Simulation summary

YSn2 (Cmcm, no. 63), r2SCAN-relaxed structure, c < a < b by DFT-HSE06 -> mean Fermi velocity 9.44 ×10⁵ m/s
a-SiO2 slab with 4.1 surface OH per nm², reaction O-H* + Ru(tmm)(CO)3 → O-Ru(CO)3(tmm·H)* (Ru(tmm)(CO)3 = tricarbonyl(trimethylenemethane)ruthenium) at a full inhibitor layer of 2,2,6,6-tetramethyl-3,5-heptanedione (enol) (bound by Hthd + OH* → C11H19O2* + H2O; 1.4 per nm²), A = 1.45 nm², P = 10 Pa by transition-state theory on HSE06-D3(BJ)//r2SCAN+rVV10 (remark: not checked against measurements; an unconfirmed saddle; one patch of a glass that a learned potential made; the reference layer relaxed to a lower form; the slab has a lower form; with estimated vibrations) -> Arrhenius activation energy of the reaction from the adsorbed state (250 °C) 1.98 eV, log10 of the rate constant of the reaction from the adsorbed state in s⁻¹ (250 °C) -7.2, log10 of the reverse rate constant in s⁻¹ (250 °C) 5.3, log10 of the forward rate per site in s⁻¹, ignoring the reverse reaction (250 °C) -16.2
hexagonal wurtzite GaN with a cation-site Zn fraction of 4.17% and an anion-site O fraction of 4.17%, zero external stress, single Ga46Zn2N46O2 SQS cell, concerted ferroelectric switching via layered hexagonal geometry by DFT-PBEsol (remark: not checked against measurements) -> switching barrier 442.3 meV per formula unit, energy of the reversed state relative to the start, with the dopants left in place -0.1 meV per formula unit
surface-hydroxylated (0001) α-Al2O3 (areal density of bridging OH = 15.3 nm⁻²), C atom (in C9H24HfN3; bonded to 3 H and N; one of 3 alike) of the adsorbed product of the step O-H* + Hf(NEtMe)4 → O-Hf(NEtMe)3* + HNEtMe, surface coverage 0.73 nm⁻² by r2SCAN on r2SCAN+rVV10 geometries (remark: the product may have lower forms) -> Bader charge of C (ground state) 0.40 e, Bader charge of C (with the core hole, counting its charge) -0.74 e, adsorbate's gain of Bader electrons with the core hole (which overstates the charge transfer) 0.11, range of the initial-state C 1s shifts over the like atoms (highest less lowest) 0.12 eV